Calculated properties

According to r2SCAN, Ir-193 Mossbauer data on IrBiS2 [#166] has an isomer shift at Ir nuclei with respect to a metallic Ir absorber of -0.45 mm/s.
At the r2SCAN+rVV10 shifted to the HSE06 gap level, KAuCl2 [R-3m] shows a n_o(589 nm) of 1.79 and a c-axis refractive index at 589 nm of 2.03.
At the r2SCAN level, SnGaAuPdBa [#129] shows an unscreened free-electron (Drude) plasma energy of 4.37 eV, a smallest eigenvalue of the unscreened plasma frequency tensor of 3.00 eV, a ħω of the lowest plasmon of 11.27 eV, a Q_LSP (−ε′/ε″) at 633 nm of 0.73, a solar energy absorption of an opaque layer of 37 % and a daylight transmittance of a 10 nm film of 38 %.
According to r2SCAN+rVV10, U3Tl2S8 [#12] has a ⟨V_Bader⟩(Tl) of 32.3 Å³, a ⟨V_Bader⟩(U) of 19.1 Å³ and a ⟨V_Bader⟩(S) of 32.2 Å³.
At the r2SCAN level, BiTlP2S7 [#14] shows a conduction-band density-of-states effective mass of 3.7 m₀, a conduction band effective density of states N_c at 300 K of 1.8e+20 per cm³, a splitting between the lowest and second-lowest conduction bands of 0.00 eV, an effective mass (holes) of 1.3 m₀, a valence-band density-of-states effective mass of 1.4 m₀ and an effective valence band density of states (300 K) of 4.2e+19 per cm³.
At the r2SCAN+rVV10 shifted to the HSE06 gap level, 6H-CdI2 [P-3m1] shows an absorption threshold for vertical transitions at α = 1 μm⁻¹ of 3.60 eV, a calculated absorption onset energy minus bandgap of 0.45 eV, an absorption threshold for vertical transitions at α = 10 μm⁻¹ of 4.05 eV, a coefficient of direct absorption for 589 nm light of 0.00 per μm and a maximum theoretical PV efficiency for a 0.5-micrometer-thick absorber (direct absorption only) of 1.0 %.
According to r2SCAN, PtCaSi3 [#107] has an electric field gradient V_zz at Ca of 1.26 ×10²¹ V/m², an EFG asymmetry (Ca) of 0.00, an absolute value of the nuclear quadrupole coupling constant of calcium of 1.24 MHz and a highest ν_NQR(Ca) of 0.266 MHz.
At the r2SCAN+rVV10 level, Pu3PaNa3Se8 [#166] shows an energy above the convex hull of 18 meV atom⁻¹, a cohesive energy (E_coh) of 4.59 eV atom⁻¹, a theoretical density of 6.57 g/cc and a ΔE_f with SOC of -1.712 eV atom⁻¹.
According to r2SCAN+U, NiCsP3O9 [#146] has a total magnetic moment per atom of 0.00 μ_B/atom.
At the r2SCAN level, ZnCo6Ti5 [#71] shows a ⟨V_Bader⟩(Ti) of 9.6 Å³, a ⟨V_Bader⟩(Co) of 15.7 Å³ and a ⟨V_Bader⟩(Zn) of 13.1 Å³.
At the r2SCAN + SOC level, In7CsS9 [#59] shows a spin-splitting energy ΔE (VB) of 0.00 meV, a valence-band spin-splitting constant of 0.00 eV Å, a CB spin splitting of 0.00 meV and a conduction-band spin-splitting constant α of 0.00 eV Å.
At the r2SCAN+U level, V5Pr4Si4O22 [#2] shows an O 2p orbital occupancy per atom of 5.0 and a mean energy of the filled oxygen 2p states measured from the valence band edge of -4.88 eV.
At the r2SCAN+rVV10 level, SnPbBaCl6 [#102] shows a calculated E_g^dir of 3.40 eV and a calculated E_g (with SOC) of 2.72 eV.
According to r2SCAN+U, ULi6KO6 [#166] has an energy above the convex hull of 0.0 meV atom⁻¹ and a theoretical density of 4.49 g/cc.
At the r2SCAN level, YErO2Se [#156] (remark: 4f levels left out) shows an energy above the convex hull of 2 meV atom⁻¹ and a theoretical density of 7.19 g/cc.
According to r2SCAN+U+rVV10, CrRb3Br6 [#167] has an energy above the convex hull of 18 meV atom⁻¹ and a theoretical density of 3.74 g/cc.
At the r2SCAN level, Zn4AuHf [#191] (remark: metallic, and in good metals electrons carry most of the heat) shows a B/G of 2.70, a longitudinal sound velocity of 4.00 km/s, a v_t of 1.99 km/s, an average sound velocity of 2.23 km/s, a characteristic Debye temperature Θ of 265 K and a κ_ph,min of 0.71 W/(m K).
According to r2SCAN+rVV10 shifted to the HSE06 gap, Na3CeAc2S6 [C2/m] has a n(589 nm, E ⊥ ab) of 2.02, a refractive index n along [010] at λ = 589 nm of 2.11 and a n (E ∥ a, λ = 589 nm) of 2.12.
According to r2SCAN, TaZr4C4 [#87] has an electric field gradient V_zz at Zr of 5.01 ×10²¹ V/m², an EFG asymmetry (Zr) of 0.52, an absolute value of the nuclear quadrupole coupling constant of zirconium of 21.3 MHz, a highest ν_NQR(Zr) of 6.10 MHz, an electric field gradient V_zz at Ta of 53.6 ×10²¹ V/m² and an EFG asymmetry (Ta) of 0.00.
At the HSE06 level, SnPbLi2Cl8 [#2] shows a calculated E_g^dir of 3.66 eV, a calculated E_g (with SOC) of 3.50 eV and a calculated lowest direct bandgap including spin-orbit interaction of 3.64 eV.
According to r2SCAN, ZnCuRuSc [#47] has a reflectance at a wavelength of 450 nm of 54 %, a reflectance at a wavelength of 550 nm of 57 %, a reflectance at a wavelength of 633 nm of 60 % and a reflectance at a wavelength of 650 nm of 59 %.
At the r2SCAN level, Ti5Ru6Zn [Immm] shows a reflectance at a wavelength of 450 nm of 60 %, a reflectance at a wavelength of 550 nm of 59 %, a reflectance at a wavelength of 633 nm of 56 % and a reflectance at a wavelength of 650 nm of 56 %.
According to r2SCAN, Ir12CrTi3 [#123] has a calculated band gap of 0.00 eV.
According to r2SCAN+rVV10, InGeF5 [C2/m] has a modulus of elasticity in shear of 20.3 GPa, a Young's modulus (Y) of 50.9 GPa, a negative ratio of transverse to axial strain of 0.26, a theoretical density of 4.43 g/cc, a bulk modulus (K) of 24.3 GPa and a universal elastic anisotropy (A_U) of 9.0.
According to r2SCAN+rVV10 shifted to the HSE06 gap, Na2TlAcBr6 [R3] has a long-wavelength index of refraction of 1.83, an optical permittivity ε_opt of 3.34, an index of refraction n for 589 nm light of 1.87, a double refraction at long wavelengths of 0.023, an optical anisotropy Δn (589 nm) of 0.026 and an Abbe no. of 26.
At the r2SCAN level, NaYAs2O7 [C2] shows an electron effective mass along an axis tilted 4 degrees from [10−1] of 0.44 m₀, an electron effective mass along an axis tilted 25 degrees from [101] of 0.56 m₀ and an electron effective mass along b of 0.62 m₀.
According to r2SCAN+rVV10, La4PNSe2 [#10] has a closest La–N contact distance of 2.72 angstrom, a closest La–P contact distance of 2.89 angstrom and a closest La–Se contact distance of 3.01 angstrom.
At the r2SCAN level, half-Heusler SnNiTh shows a Sn 5s orbital occupancy per atom of 1.3, a mean energy of the filled tin 5s states measured from the valence band edge of -7.20 eV, a Sn 5p orbital occupancy per atom of 2.9 and a mean energy of the filled tin 5p states measured from the valence band edge of -1.97 eV.
At the r2SCAN level, Fe2Mo4N [#227] shows a Mo 4d orbital occupancy per atom of 5.1, a centre of gravity of the occupied Mo 4d states with respect to the Fermi energy of -2.97 eV, a Fe 3d orbital occupancy per atom of 6.6, a centre of gravity of the occupied Fe 3d states with respect to the Fermi energy of -2.99 eV, a N 2p orbital occupancy per atom of 4.0 and a centre of gravity of the occupied N 2p states with respect to the Fermi energy of -6.55 eV.
According to r2SCAN+rVV10, Zn3Ba5 [#123] has an elastic stiffness C11 of 36.2 GPa, an elastic stiffness C12 of 9.0 GPa, an elastic stiffness C13 of 8.3 GPa, an elastic stiffness C33 of 25.0 GPa, an elastic stiffness C44 of 8.1 GPa and an elastic stiffness C66 of 13.8 GPa.
At the r2SCAN level, Ga2Au4MgY [#166] shows a modulus of elasticity in shear of 24.0 GPa, a Young's modulus (Y) of 66.4 GPa, a negative ratio of transverse to axial strain of 0.39, a theoretical density of 11.6 g/cc, a bulk modulus (K) of 93.0 GPa and a universal elastic anisotropy (A_U) of 1.7.
At the r2SCAN level, Zn3Au5La4 [#6] shows a closest Au–Zn contact distance of 2.60 angstrom, an Au–Au nearest-neighbor distance of 2.81 angstrom, a closest La–Au contact distance of 3.15 angstrom and a closest La–Zn contact distance of 3.19 angstrom.